compound & symmetry & case & functional & remark & result \\
\hline
Ga₃Al₅N₇As & Cm & - & rev-vdW-DF2 & - & electronic DOS in a window of about ±0.4 eV centered on the Fermi energy 0.032 states/eV per atom \\
VRh₃(111) slab & Pm3̄m & film thickness 8.7 Å & r2SCAN & - & surface energy 2.45 J/m2 \\
MnBi₂GeS₆ & R3 & neutral S monovacancy (VS) (2-fold site), cell size N_atoms = 30 & PBEsol & not the ground state & total spin magnetic moment of the cell 11 μ_B; largest on-site spin moment 3.333 μ_B \\
Rb₂AgBr₃Cl & Amm2 & neutral Cl monovacancy (VCl), cell size N_atoms = 28 & AM05 & - & electronic DOS in a window of about ±0.4 eV centered on the Fermi energy 0.330 states/eV per atom \\
BaBi₂F₁₂ & P1̄ & isolated sheet, layer count 1 & PBEsol+D3(BJ) & - & EA 7.40 eV \\
MgMn2Cl6 & C2/m & sheet, 2 layers & rVV10 & not the ground state & ionisation energy 6.48 eV \\
ordered NbW₀.₂Mo₀.₈ & P4/mmm & - & HSE06 & doubtful & electronic DOS in a window of about ±0.2 eV centered on the Fermi energy 0.575 states/eV per atom \\
Ca₃Pt₂Ga₉ & C2/m & neutral Ca antisite on the Pt site (CaPt), cell size N_atoms = 28 & r2SCAN+SOC & - & electronic DOS in a window of about ±0.4 eV centered on the Fermi energy 0.249 states/eV per atom \\
ScCuB & Cmcm & neutral Cu monovacancy (VCu), cell size N_atoms = 30 & MS-B86bl & - & electronic DOS in a window of about ±0.4 eV centered on the Fermi energy 0.379 states/eV per atom \\
ordered BeSi₀.₅Ge₀.₅P₀.₅Sb₀.₅As & P1 & - & HSE06 & - & calculated bandgap energy 0.67 eV \\
Ga3PAs2 & Cc & (010) surface, 17.8 Å film & PBEsol+D3(BJ) & doubtful: it includes the strain energy of another functional's geometry & surface energy 1.07 J/m2 \\
BaAu₂GaAl & P4/nmm & - & HISS & - & electronic DOS in a window of about ±0.2 eV centered on the Fermi energy 0.477 states/eV per atom \\